First-principles data

crystal & space group & system & method & remark & result \\
\hline
Ba2ZnAgN & P4/mmm & - & r²SCAN & - & formation energy per atom -0.28 eV atom⁻¹ \\
Sr4In6O12Te & I-43m & - & GGA-PBEsol & doubtful & average ε_∞ 3.601; orientationally averaged refractive index in the long-wavelength limit 1.898 \\
Ga4S4TeSe & Imm2 & - & PET-OMAD-S (machine-learned potential) & - & V/N 24.8 Å³/atom \\
L12 AgCu3 & Pm-3m & - & mBEEF & - & V/N 12.9 Å³/atom \\
In3Al2Bi2 & C2/m & - & GGA-PBEsol & - & incompressibility 52 GPa \\
MgHgSe2 & I-42d & +2% uniaxial strain along [001], other dimensions held & LDA & - & lowest Γ-point phonon frequency excluding acoustic modes (imaginary reported as negative) 26.13 cm⁻¹ \\
CoSi & Pnma & - & r²SCAN & - & V/N 11.3 Å³/atom \\
La2AsSe & P4/mmm & - & HISS & without LO-TO splitting & top zone-centre optical mode 181 cm⁻¹ \\